Computed values

Calculations on tetragonal Al2SrTe4(100) (space group I422, #97) (8.2-Å-thick slab) with HSE06 yield an electron affinity χ of 3.3 eV.

With HSE06, we obtain for the (110) surface of Sc2InAlN4 (space group P4/mmm) (8.9 Å film) an electron affinity χ of 2.9 eV.

Calculations on cubic HgCs2F6(110) (space group Fm-3m, #225) (6.4-Å-thick slab) with r²SCAN+SOC yield an electron affinity χ of 7.4 eV.

Calculations on the (11-20) surface of Nb3VN4 (space group P3m1) (4.7 Å film) with HSE12+SOC (remark: doubtful) yield an electron affinity χ of 3.1 eV.

With r2SCAN, we obtain for a neutral V_Sn center in a sheet of PtSnS2Se2 (periodic cell with 36 atoms) (remark: doubtful) an electron affinity χ of 4.9 eV.

Calculations on an ultrathin sheet of rhombohedral ZrBrCl (space group R3m, #160) (4-layer stack) with N12-SX (remark: doubtful) yield an electron affinity χ of 3.9 eV.

With r2SCAN, we obtain for tetragonal VGeO4(110) (space group I41md, #109) (4.4-Å-thick slab) an electron affinity χ of 5.4 eV.

With PBEsol, we obtain for the (100) surface of Pb2CdS3 (space group Imm2) (10.6 Å film) an electron affinity χ of 4.1 eV.

Calculations on monoclinic HgCu2SiS3Se(010) (space group Cm, #8) (7.8-Å-thick slab) with HSE06 yield an electron affinity χ of 4.3 eV.

Calculations on rhombohedral Sn2Pb2SeTe3(10-10) (space group R-3m, #166) (5.1-Å-thick slab) with PBEsol yield an electron affinity χ of 4.2 eV.

Calculations on the (100) surface of In5As2Sb3 (space group Imm2) (9.0 Å film) with PBEsol+D3 yield an electron affinity χ of 3.8 eV.

With PBEsol, we obtain for orthorhombic BiCaO2I(110) (space group Cmcm, #63) (5.2-Å-thick slab) an electron affinity χ of 2.0 eV.

With PBEsol, we obtain for alpha-osmium tetraphosphide(010) (space group P21/c, #14) (9.3-Å-thick slab) an electron affinity χ of 5.1 eV.

Calculations on tetragonal Pb2SeTe(101) (space group P4/nmm, #129) (8.4-Å-thick slab) with HSE12 yield an electron affinity χ of 3.6 eV.

Calculations on rhombohedral Al2In3PSb4(11-20) (space group R3m, #160) (6.6-Å-thick slab) with PBEsol+D3 yield an electron affinity χ of 4.5 eV.

With HLE17, we obtain for the (11-20) surface of K2CuCoH6 (space group P-3m1) (11.1 Å film) an electron affinity χ of 2.6 eV.

With LDA, we obtain for trigonal CdPb5S6(10-10) (space group P-3m1, #164) (3.6-Å-thick slab) an electron affinity χ of 3.9 eV.

Calculations on a (101) film of PtTe (about 14 Å thick, with O for the outermost Te) with r2SCAN yield an electron affinity χ of 5.3 eV.

Calculations on tetragonal RhCs2F4Cl2(100) (space group I4/mmm, #139) (6.9-Å-thick slab) with r²SCAN+D3(BJ)-ATM yield an electron affinity χ of 6.1 eV.

With r²SCAN+D3(BJ), we obtain for monoclinic Ba2GeO2S2(010) (space group P21/m, #11) (6.1-Å-thick slab) an electron affinity χ of 1.8 eV.

With PBEsol, we obtain for a sheet of InSiTeS2 an electron affinity χ of 4.3 eV.

With HISS+SOC, we obtain for rhombohedral GaCs3F6(11-20) (space group R-3, #148) (13.4-Å-thick slab) an electron affinity χ of 1.2 eV.

Calculations on trigonal Mn2PbCl6(11-20) (space group P-31m, #162) (9.7-Å-thick slab) with SOGGA yield an electron affinity χ of 4.2 eV.

Calculations on monoclinic Cu2Ba2O3(100) (space group C2/m, #12) (6.5-Å-thick slab) with r²SCAN+D4 yield an electron affinity χ of 1.4 eV.